DFT results

CdZnGeSe4 [I-4], Ga substituting for Zn, 1 in 5; r²SCAN; theoretical largest energy gap near the Fermi level 1.096 eV; theoretical E_LUMO − E_HOMO 0.000 eV
Rb2TeN2 [C2/c]; HSE06; theoretical largest energy gap near the Fermi level 2.647 eV; theoretical E_LUMO − E_HOMO 2.647 eV
Y2CSe [P6_3/mmc], As substituting for C, 1 in 8; HSE06; theoretical largest energy gap near the Fermi level 0.359 eV; theoretical E_LUMO − E_HOMO 0.000 eV
MgCd2HgS4 [Pm], neutral interstitial Hg, 32-atom cell; HSE06; theoretical largest energy gap near the Fermi level 1.715 eV; theoretical E_LUMO − E_HOMO 1.715 eV